Simulation summary

At the DFT (LDA) level, ZrTiO4 (Pnc2) shows a mean electron effective mass of 2.55 m_e.
According to DFT-PBE, Sc₃AlN₄ (R-3m) (remark: doubtful: the gap is so narrow that the bands may be inverted) has a mean electron effective mass of 0.28 m_e.
According to DFT-PBEsol, β-GaAlO3 (C2/m) (-1.5% uniaxial strain along [010]) has a mean electron effective mass of 0.30 m_e.
At the DFT-PBEsol level, Cs₂Pb₂Br₅I (Cmmm) shows a mean electron effective mass of 0.21 m_e.